Calculated properties

We ran r2SCAN+U on Na5Co2F12 (R3, #146) (remark: the magnetic order is undecided) and found that its magnetic moment per atom is 0.16 μ_B/atom. We ran r2SCAN meta-GGA on Rb2KBiBr6 (I4/m, #87) and found that its electronic part of the relative permittivity at the r²SCAN level is 3.08.